{"formula": "monoclinic gallium oxide", "case": "Zn interstitial (Zn_i), +2 charge state, 1 × 10²⁰ defects per cm³, at 300 K within the relaxation time approximation, excluding scattering by free carriers", "xc": "PBEsol (partly with r²SCAN force constants) + T-matrix and Boltzmann transport", "remark": "the same calculation in r2SCAN missed its lab check on dopants that give free carriers; the defect's scattering is probably a little low", "ν at 50% cumulative κ_L [THz]": 1.8, "phonon mean free path at 50% cumulative thermal conductivity [nm]": 72}
{"formula": "germanium-I", "case": "B interstitial (B_i), -1 charge state, 1 × 10²⁰ defects per cm³, at 300 K within the relaxation time approximation, excluding scattering by free carriers", "xc": "PBEsol (partly with r²SCAN force constants) + T-matrix and Boltzmann transport", "remark": "the same calculation in r2SCAN missed its lab check on dopants that give free carriers; rough, as its electronic state depends on the k-points; the host's gap nearly or wholly closes in this functional; sensitive to a small gap between the defect's levels", "ν at 50% cumulative κ_L [THz]": 0.81, "phonon mean free path at 50% cumulative thermal conductivity [nm]": 970}
{"formula": "4H-SiC", "sg": "P63mc", "case": "interstitial As, 4H polytype, neutral, 1 unpaired electron, 1e20 defects/cm³, 300 K, relaxation-time approximation", "xc": "PBEsol (partly with r²SCAN force constants) + T-matrix and Boltzmann transport", "remark": "the same calculation in r2SCAN missed its lab check; leaves out scattering by the defect's spin or reorientation; from a small supercell, whose images affect the defect strongly; rough, as a distortion around the defect is nearly unstable", "ν at 50% cumulative κ_L [THz]": 2.2, "phonon mean free path at 50% cumulative thermal conductivity [nm]": 1500}
{"formula": "zinc-blende GaSb", "sg": "F-43m", "case": "interstitial H, charge +1, no free-carrier scattering, 1e20 defects/cm³, 300 K, relaxation-time approximation", "xc": "PBEsol (partly with r²SCAN force constants) + T-matrix and Boltzmann transport", "remark": "the same calculation in r2SCAN missed its lab check on dopants that give free carriers; the defect's scattering is probably a little low; the host's gap nearly or wholly closes in this functional; rough, as an atom is too loosely held to be harmonic", "ν at 50% cumulative κ_L [THz]": 0.96, "phonon mean free path at 50% cumulative thermal conductivity [nm]": 290}